According to PBE, IrTaSi (Pnma, No. 62) (treated as non-magnetic) has a computed band gap of 0.0 eV.
At the r²SCAN level, GdIr2B2 (I4/mmm) shows a K0 of 145 GPa.
At the r2SCAN+rVV10 level, Y2Te3 (Pnma, No. 62) shows an atomic volume of 30 Å^3/atom.
According to r²SCAN, ThSiS (I4/mmm) has an atomic volume of 22 Å^3/atom.
At the r2SCAN+rVV10 level, GaHfTaO6 (P312) shows a density of 8.64 g/cm³, a signed distance to the hull of all other phases (positive above) of 78 meV/atom and a cohesive energy Ec of 6.95 eV/atom.
According to r2SCAN+rVV10, O3-NaTiO2 (R-3m) (remark: the magnetic order is undecided) has a magnetic moment per atom of 0.0 μB per atom.
According to PBE, Mn3S16 (P-1, No. 2) has a highest magnetic moment on any atom of 2.71 Bohr magnetons, a magnetisation μ0M of 0.00 T and a magnetic energy difference ΔE = E_other − EFM (lowest-energy other order) of -8 meV per magnetic atom.
According to HSE06, YLiS2 (P4/mmm, No. 123) has an atomic volume of 20 Å^3/atom.
According to r²SCAN, BiLi5O4 (C2, No. 5) has a magnetic moment per atom of 0.0 μB per atom.
According to PBE+D3, P2O2Cl8 (P-1, No. 2) has a magnetic moment per atom of 0.0 μB per atom.
According to PBE, BaSrAuAs (F-43m) has a formation energy from the elements of -1.0 eV/atom.
Experimentally, BAs (F-43m) has a density of 5.22 g/cm³. At the r²SCAN level, BAs (P63mc) shows a density of 5.21 g/cm³, a signed distance to the hull of all other phases (positive above) of 22 meV/atom and a cohesive energy Ec of 4.63 eV/atom.